First-principles data

Task: estimate the DFT-HSE06 result for Mo2CuRh (Pmm2).
Answer: DOS near E$_{F}$ (about ±0.2 eV) 0.525 states/eV per atom and average Fermi velocity 5.311 10⁵ m/s

Task: estimate the LDA (VWN) result for Ta$_{2}$Mo$_{2}$CN$_{3}$ (Pm).
Answer: DOS near E$_{F}$ (about ±0.2 eV) 0.267 states/eV per atom

Task: estimate the DFT-r2SCAN result for MoPtAl$_{2}$ (P4/mmm) (-1% biaxial strain in the (001) plane).
Answer: DOS near E$_{F}$ (about ±0.2 eV) 0.715 states/eV per atom, average Fermi velocity 3.006 10⁵ m/s, E(ε) − E(0) 0.963 meV atom⁻¹ and mean in-plane normal stress in the tension-positive convention -0.934 GPa

Task: estimate the MS2 result for SrHf$_{2}$Pt$_{2}$ (I4/mmm).
Answer: DOS near E$_{F}$ (about ±0.2 eV) 0.582 states/eV per atom